DFT (r2SCAN) run on InGaZnO4 (amorphous), O atom (bonded to 1 In, 1 Ga and 1 Zn; 2.44 Å from the defect) at an O vacancy holding two H (charge 0; as two H on metals; the missing O was bonded to 1 In, 1 Ga and 1 Zn; nearest metals Ga at 1.9 Å, Zn at 2.3 Å, In at 2.5 Å, Ga at 2.8 Å and Ga at 3.1 Å) (remark: not checked against measurements; a learned potential made the glass; includes a lasting rearrangement of the glass; with the core hole its sign may differ) finished: O 1s XPS binding energy shift (initial-state approximation) referenced to the mean of all O sites in the defect-free film = -0.18 eV, initial-state oxygen 1s core-electron binding energy minus that of the same atom without the defect = -0.05 eV